DFT results

| crystal | symmetry | system | functional | remark | highest optical phonon frequency at Γ [1/cm] |
|---|---|---|---|---|---|
| Zr₂Hf₂O | P3̄m1 | - | HISS | without LO-TO splitting | 438 |
| Al₂PtRu | Pmmm | - | DFT (PBEsol) | without LO-TO splitting | 405 |
| TaSc₃O₇ | C222₁ | - | DFT (PBEsol) | without LO-TO splitting | 928 |
| Zn₂CdMgSe₂S₂ | C2 | -2.25% biaxial strain in (001), no Poisson relaxation | DFT (r2SCAN) | without LO-TO splitting | 386 |
| ZrWS2Te2 | P3m1 | on the lattice of TiWS2Te2 | r²SCAN+rVV10 | without LO-TO splitting | 393 |
| AuInSTe | I212121 | on the lattice of AgInSTe | MACE-MPA-0+D3(BJ) (machine-learned potential) | without LO-TO splitting | 273 |
| Pt₂B | P6₃/mmc | +2.25% biaxial strain in (0001), no Poisson relaxation | PET-OMat-S (machine-learned potential) | without LO-TO splitting | 409 |
| Ni2AuSi | P4/mmm | - | DFT (PBEsol) | without LO-TO splitting | 266 |
| Mo₂NbTaC₃ | R3m | - | DFT (PBEsol) | without LO-TO splitting | 686 |
| CuRuHfSi₂ | I4̄m2 | +1.5% isotropic strain within the (001) plane | DFT (r2SCAN) | without LO-TO splitting | 535 |
| AlGa₂BP₄ | R3m | - | DFT (r2SCAN) | without LO-TO splitting | 725 |
| SnGeSi₆ | P4̄2m | - | DFT (r2SCAN) | without LO-TO splitting | 475 |